Computed values

ZnAlAsSe (space group P3m1) by r2SCAN meta-GGA -> ε_∞ (r2SCAN) 7.22
NaBaBr3 (space group Pnma) by r2SCAN meta-GGA -> ε_∞ (r2SCAN) 3.08
PoS2 (space group R-3m) by r2SCAN meta-GGA -> ε_∞ (r2SCAN) 11.38
ordered In0.75Ga0.25S (space group Pm) by r2SCAN meta-GGA -> ε_∞ (r2SCAN) 8.27
zircon-type VBiO4 by r2SCAN meta-GGA -> ε_∞ (r2SCAN) 5.35
TaSnInO6 (space group P321) by r2SCAN meta-GGA -> ε_∞ (r2SCAN) 4.49
SnCs2Te4 (space group Pnma) by r2SCAN meta-GGA -> ε_∞ (r2SCAN) 8.61
KInSe (space group Pmn21) by r2SCAN meta-GGA -> ε_∞ (r2SCAN) 6.27